Calculated properties

At the rVV10 level, the neutral vanadium self-interstitial in hexagonal NbVMo₂S₈ (P6̄m2, hexagonal) (36-atom host supercell) shows a max. displacement of host atoms of 1.421 Å.
At the DFT (PBE) level, the Zn_{Ni} defect in tetragonal TaNiAl₂ (I4̄m2, tetragonal) (1/9 substitution) shows an a-axis length of 3.807 Å, a unit-cell edge length c of 8.248 Å, an average distance from the dopant site to its 12 nearest neighbors of 2.808 Å and an atomic volume change ΔΩ/Ω_0 of 0.816 %.
At the DFT (r2SCAN) level, monoclinic SiC₃ (Cc, monoclinic) shows a formation energy of 0.7 eV/atom.
At the r2SCAN+D3(BJ) level, tetragonal BeCdSn₂P₄ (I4̄, tetragonal) shows a bulk modulus B_0 of 74 GPa.
According to DFT (LDA), a freestanding sheet of monoclinic ordered Zr₀.₅Ti₀.₅S₃ (Pm, monoclinic) (1 monolayer) (remark: doubtful: it includes the strain energy of another functional's geometry) has a formation energy of -1.3 eV/atom.
At the DFT (PBE) level, the (112̄0) trigonal CaV₂As₂ surface (P3̄m1, trigonal) (slab thickness = 5.9 Å) shows a density of states N(E) averaged over approximately E_F ± 0.2 eV of 0.692 states/eV per atom.
According to DFT (PBE), the (100) body-centered tetragonal zinc oxide surface (slab thickness = 8.3 Å) has a valence band maximum below the vacuum level of 5.4 eV. As measured, ZnO (P63mc) has an ionisation energy of 7.82 eV (photoemission threshold).
At the DFT (PBE) level, the Sb_{Ru}⁰ defect in cubic Ru₃Sb (Pm3̄m, cubic) (supercell of 32 atoms, under antimony-rich conditions) (remark: doubtful: it includes the strain energy of another functional's geometry) shows a formation energy of 1.3 eV.